First-principles data

rev-vdW-DF2 gives Ge2BiSb3Te8 (Cm) (at 4 GPa) a theoretical band gap of 0.00 eV.
PBE0 gives In2AlAsSb2 (P3m1) (at 4 GPa) a theoretical band gap of 0.95 eV.
HSE06@PBE gives RbAlO2 (Fd-3m) a theoretical band gap of 5.10 eV.
DFT-r2SCAN gives β-quartz SiO2 (uniaxial strain ε = +4.5% along [1-100]) a theoretical band gap of 6.16 eV. As measured, unstrained SiO2 (hexagonal, P3121) has a band gap of 8.9 eV (direct).
HSE06@PBE gives MgBe2P2 (P-3m1) a theoretical band gap of 1.27 eV.
DFT (LDA) gives Hf2SnGeO8 (Immm) (uniaxial strain ε = +1.2% along [100]) a theoretical band gap of 1.66 eV.
LDA+U gives Eu3In2O5F2 (I4/mmm) (in the Ba3In2O5F2 lattice) a theoretical band gap of 0.00 eV.
HSE06@PBE gives a 2D sheet of ordered In0.5Ga0.5Te a theoretical band gap of 2.04 eV.